Q: What does OFR2 give for RhIrMoTa (Pmmm) (lattice fixed to that of WMoIrRh)?
A: The density of states within about 0.2 eV of the Fermi level is 0.765 states/eV per atom.

Task: estimate the PBEsol+DMFT result for Co$_{5}$Zr$_{4}$Mg (P4/mmm) (lattice fixed to that of MgTi$_{4}$Co$_{5}$).
Answer: largest lasting moment of a d shell in the paramagnet 0.283 μB, largest instantaneous moment of a d shell 1.431 μB and mass enhancement of the quasiparticles 1.338

Q: What does N12-SX give for In2SSeTe (Pm)?
A: The computed smallest direct gap is 1.055 eV.

Task: estimate the PBEsol+SOC result for URb$_{2}$Br$_{6}$ (Fm$\bar{3}$m) ((001) in-plane biaxial strain of +3%) (remark: doubtful).
Answer: computed band gap 0.00 eV

Task: estimate the r²SCAN result for TaNb6Co6 (R-3m).
Answer: lattice constant a 4.956 Å, lattice constant c 25.83 Å, density 9.902 g/cm³, mean distance to the nearest neighbour 2.528 Å, shortest distance from Ta to its first shell of neighbours 2.500 Å and longest distance from Ta to its first shell of neighbours 2.500 Å

Q: What does GGA-PBEsol give for BiTiZr$_{2}$ (Cmcm) (under uniaxial strain of -2.25% in the [001] direction)?
A: The density of states within about 0.2 eV of the Fermi level is 1.115 states/eV per atom, the energy relative to the unstrained cell is 2.054 meV/atom and the uniaxial stress, positive in tension is -1.033 GPa.

Q: What does r2SCAN-L give for TaHf$_{4}$Se$_{5}$Te$_{5}$ (P3m1) (remark: doubtful: it includes the strain energy of another functional's geometry)?
A: The energy of formation is -1.07 eV/atom.

Task: estimate the GGA-PBEsol result for In$_{5}$CoY (P4/mmm) (uniaxially strained by +2.4% along [001], zero transverse strain).
Answer: reflectance at 589 nm 66.03 %, refractive index at 589 nm 3.672, extinction coefficient at 589 nm 4.627, refractive index at 193 nm 0.711 and extinction coefficient at 193 nm 2.266